{"formula": "NaCl-type SnSe", "case": "(001) face, 15.0 Å film", "xc": "BLYP", "remark": "doubtful: it includes the strain energy of another functional's geometry", "specific surface energy [J/m2]": 0.05}
{"formula": "cesium tantalum oxide (Cs3TaO8)", "sg": "I-42m, #121", "case": "Cl incorporated on the O sublattice (site 1 of 2), 1 in 16", "xc": "SCAN", "remark": "doubtful: it includes the strain energy of another functional's geometry", "substitution energy [eV]": -0.48}
{"formula": "ZrTiN2", "sg": "Pmmn", "case": "(010) surface, 6.7 Å film", "xc": "DFT-PBE", "mean nearest-neighbour (NN) spacing [Å]": 2.136, "geometric slab thickness excluding atomic radii [Å]": 4.630, "shortest interatomic distance d_min [Å]": 2.019}
{"formula": "Cu2Sb-type MnAlGe", "sg": "P4/nmm", "case": "(001) surface, 11.7 Å film", "xc": "DFT-PBE", "magnetic moment per atom [μB/atom]": 0.71}